First-principles data

* AuAgS4 (space group P2/c), +2% biaxial strain in the (001) plane: r2SCAN meta-GGA calculated direct gap E<sub>g</sub>,dir 0.989 eV
* Mo<sub>4</sub>GaGeC<sub>2</sub> (space group No. 187), -1.5% uniaxial strain along [0001]: r2SCAN meta-GGA mean density of states in a window of roughly ±0.2 eV centred on E<sub>F</sub> 0.501 states/eV per atom, E<sub>strained</sub> − E<sub>unstrained</sub> 1.667 meV/atom, applied uniaxial stress (σ > 0 for tension) -2.740 GPa
* InGaS<sub>3</sub> (space group No. 36), +2.4% biaxial strain in the (010) plane, other dimensions held: PBEsol+D3 conduction-band effective mass 0.19 m0
* ZnVO<sub>3</sub> (space group No. 148): DFT (PBEsol) magnetization M 0.2 μ_B/atom